Calculated properties

Sc3YEr2Tb6 [C2/m, monoclinic], neutral vacant scandium site, 4h site at (0, 0.17, 0.5), Sc-rich conditions by r²SCAN (remark: Another defect let the crystal relax to a form that is 16 meV per atom lower, so the crystal is unstable at 0 K, and these numbers are for the undistorted form) → formation energy before geometry optimization 1.81 eV, change in total magnetic moment excluding 4f moments 0.3 Bohr magnetons
L12 IrMn3, neutral vacant iridium site, in the iridium-rich limit by r²SCAN → formation energy before geometry optimization 3.03 eV, ΔM_net 0.2 Bohr magnetons
Fe2BaOS2 [Pmmn, orthorhombic], neutral vacant oxygen site, in the oxygen-rich limit by r²SCAN → formation energy before geometry optimization 5.45 eV, ΔM_net 0.0 Bohr magnetons
In3Ni2 [P-3m1, trigonal], neutral vacant nickel site, in the nickel-rich limit by r²SCAN → formation energy before geometry optimization 0.63 eV, ΔM_net 0.0 Bohr magnetons
Al2Nb3C [P4_132, cubic], neutral vacant aluminum site, in the aluminum-rich limit by r²SCAN → formation energy before geometry optimization 3.27 eV, ΔM_net 0.0 Bohr magnetons
SrCaZnBi2 [Cmc21], neutral Zn vacancy, Zn-rich by r2SCAN+rVV10 → formation energy before geometry optimization 0.98 eV, ΔM_net 0.0 Bohr magnetons
tetragonal BaO2 [I4/mmm], neutral O vacancy, O-rich by r²SCAN → formation energy before geometry optimization 1.27 eV, ΔM_net 0.0 Bohr magnetons
Hf2N [P-3m1], neutral Hf vacancy, Hf-rich by r²SCAN → formation energy before geometry optimization 4.64 eV
Al2B24C [Pnn2, orthorhombic], neutral vacant boron site, 4c site (0.08, 0.33, 0.66), under B-rich conditions by r²SCAN (remark: Another defect let the crystal relax to a form that is 3 meV per atom lower, so the crystal may be unstable, though in a metal so small a gain may come from the sampling of k-points) → formation energy before geometry optimization 0.03 eV
Sr2Cu2O5 [Pbam], neutral Cu vacancy, Cu-rich by r²SCAN → formation energy before geometry optimization 4.53 eV
V3GeC [Cmcm, orthorhombic], neutral vacant carbon site, in the carbon-rich limit by r²SCAN → formation energy before geometry optimization 2.29 eV, ΔM_net 0.0 Bohr magnetons
Fe4ScP2 [P4_2/mnm, tetragonal], neutral vacant phosphorus site, in the phosphorus-rich limit by r²SCAN → formation energy before geometry optimization 3.56 eV, ΔM_net -0.2 Bohr magnetons